Computed values

We ran transition-state theory on r²SCAN+rVV10 on a lone Ni adatom on stepped Os(0001) at the B step (triangular microfacet) (remark: this method missed its lab check on barriers) and found that its terrace hopping rate per path at 25 °C is 1.5e+06 s⁻¹, its terrace hopping rate per path at 100 °C is 2.9e+07 s⁻¹, its terrace hopping rate per path at 250 °C is 8.3e+08 s⁻¹ and its terrace hopping rate per path at 400 °C is 5.4e+09 s⁻¹.
We ran transition-state theory on RPBE with r²SCAN+rVV10's prefactor on a single Sn adatom at an A step (with a square microfacet) of Ag(111) (remark: the same calculation in r2SCAN+rVV10 missed its lab check on barriers; only a scale, as the barrier is under 3 kT) and found that its terrace hopping rate per path at 25 °C is 2.5e+11 s⁻¹, its terrace hopping rate per path at 100 °C is 3.6e+11 s⁻¹, its terrace hopping rate per path at 250 °C is 5.3e+11 s⁻¹ and its terrace hopping rate per path at 400 °C is 6.6e+11 s⁻¹.